bixbyite In2O3 (space group Ia-3), Mo on In's site next to interstitial O, in its lowest form at each charge / DD-r²SCAN (remark: not checked against measurements) / (+1/0) level relative to the valence band maximum: 2.65 eV / ∂(ε(+1/0) − E_VBM)/∂P: 0 meV/GPa / pressure coefficient of the depth of the (+1/0) charge transition level below the conduction band edge: 36 meV/GPa
ferroelectric lithium niobate (space group R3c), substitutional vanadium on the Li site / hybrid DFT (HSE06) (remark: less sure for a partly filled d or f shell; the host's gap is unsure; this method missed its lab check) / (+4/+3) level relative to the valence band maximum: 2.06 eV / (+4/+3) level's depth below the conduction band minimum: 3.07 eV / (+3/+2) level relative to the valence band maximum: 2.66 eV / (+3/+2) level's depth below the conduction band minimum: 2.47 eV / (+2/+1) level relative to the valence band maximum: 3.87 eV / (+2/+1) level's depth below the conduction band minimum: 1.26 eV
InAlP2 (space group P-4m2), substitutional Fe on the In site (Fe_In) / hybrid DFT (HSE06) (remark: less sure for a partly filled d or f shell; this method missed its lab check) / (0/-1) level relative to the valence band maximum: 0.74 eV / (0/-1) level's depth below the conduction band minimum: 1.53 eV
diamond-cubic germanium, S–O defect pair (S_Ge–O_i), lowest-energy structure taken separately for each charge / DD-r²SCAN / (+1/0) level relative to the valence band maximum: 0.41 eV / ∂(ε(+1/0) − E_VBM)/∂P: -14 meV/GPa / pressure coefficient of the depth of the (+1/0) charge transition level below the conduction band edge: 63 meV/GPa
h-boron nitride (space group P6_3/mmc), B antisite on the N site (B_N), μ_tot(q = +1) = 1 μB, μ_tot(q = 0) = 0 μB / hybrid DFT (HSE06) / (+1/0) level relative to the valence band maximum: 0.58 eV / (+1/0) level's depth below the conduction band minimum: 4.96 eV
wurtzite AlN (space group P63mc), Zn on Al's site next to a vacancy of Al, net spin 3 μB at charge +1 and 2 μB at charge 0 / hybrid DFT (HSE06) (remark: the same atoms are lower as another defect; the spin is unsure; may be a broken-symmetry spin state) / (+1/0) level relative to the valence band maximum: 0.51 eV / (+1/0) level's depth below the conduction band minimum: 5.08 eV
ScAl7N8 (space group Cm), interstitial Mn atom (Mn_i), atomically ordered alloy / DD-RSH-CAM (remark: a lower state may be missing; less sure for a partly filled d or f shell; this method missed its lab check) / (+4/+3) level relative to the valence band maximum: 0.32 eV / (+4/+3) level's depth below the conduction band minimum: 5.69 eV / (+3/+2) level relative to the valence band maximum: 1.69 eV / (+3/+2) level's depth below the conduction band minimum: 4.31 eV / (+2/-1) level relative to the valence band maximum: 4.63 eV / (+2/-1) level's depth below the conduction band minimum: 1.38 eV
ordered AlSb₀.₁₂₅As₀.₈₇₅ (space group F4̄3m, cubic), substitutional Bi on the Al site, site 16e of an ordered alloy, 4 As neighbours, ⟨d⟩ = 2.48 Å / G0W0 from r²SCAN + r²SCAN relaxation energies (remark: spin-orbit coupling matters here, and is left out; a charge may not be stable; not converged with the cell's size; not checked against measurements) / (+2/+1) level relative to the valence band maximum: 0.27 eV
α-gallium oxide (space group R-3c), interstitial Au atom (Au_i) / r²SCAN with HSE06 band edges (remark: a lower state may be missing; spin-orbit coupling matters here, and is left out; less sure for a partly filled d or f shell; an unsure finite-size correction; a charge may not be stable; the host's gap may be too narrow; the guest may have taken a host atom's site) / (+3/+2) level relative to the valence band maximum: 2.36 eV / (+3/+2) level's depth below the conduction band minimum: 2.27 eV
beta-silicon nitride, Hf–Mg defect pair (Hf_Si–Mg_Si), μ_tot(q = 0) = 0 μB, μ_tot(q = -1) = 1 μB / DD-r²SCAN / (0/-1) level relative to the valence band maximum: 1.11 eV / (0/-1) level's depth below the conduction band minimum: 5.84 eV
zinc-blende gallium antimonide, substitutional Ba on the Ga site (Ba_Ga) / hybrid DFT (HSE06) (remark: an unsure finite-size correction; not converged with the cell's size; spin-orbit coupling matters here, and is left out; a charge may not be stable; not checked against measurements) / (+1/0) level relative to the valence band maximum: 0.17 eV / (+1/0) level's depth below the conduction band minimum: 0.71 eV / (0/-1) level relative to the valence band maximum: 0.28 eV / (0/-1) level's depth below the conduction band minimum: 0.60 eV
monoclinic ZrO2 (space group P21/c), Ti on Zr's site, net spin 1 μB at charge -1 and 2 μB at charge -2 / hybrid DFT (HSE06) / (-1/-2) level relative to the valence band maximum: 5.14 eV / (-1/-2) level's depth below the conduction band minimum: 0.15 eV